Calculated properties

crystal & space group & case & method & result \\
\hline
Ni2PbGa2 & P63/mmc & on the lattice of Pt2PbGa2 & r²SCAN+rVV10 & electronic density of states near the Fermi level (within about 0.2 eV) 0.471 states/eV per atom \\
Fe-Pt-Pd compound Fe$_{5}$PtPd$_{4}$ & Cmmm & - & r²SCAN & electronic density of states near the Fermi level (within about 0.2 eV) 0.562 states/eV per atom; spin polarization ratio near the Fermi energy -55.27 %; maximum atom-resolved spin moment 3.184 μ_B \\
Pt4PdNi5 & P4/mmm & - & PBEsol & electronic density of states near the Fermi level (within about 0.2 eV) 1.543 states/eV per atom; spin polarization ratio near the Fermi energy -50.58 %; maximum atom-resolved spin moment 0.736 μ_B; magnetocrystalline anisotropy energy E$_{MCA}$ (positive favors an easy axis) 0.569 meV atom⁻¹; E$_{MCA}$/V (easy axis positive) 7.136 MJ/m³; orbital magnetic moment μ$_{L}$ of the most magnetic species 0.029 μ_B \\
lanthanum manganese zinc silicide La$_{2}$Mn$_{3}$ZnSi$_{4}$ & P-4m2 & - & BEEF-vdW & electronic density of states near the Fermi level (within about 0.2 eV) 0.672 states/eV per atom; spin polarization ratio near the Fermi energy -30.73 %; maximum atom-resolved spin moment 2.993 μ_B \\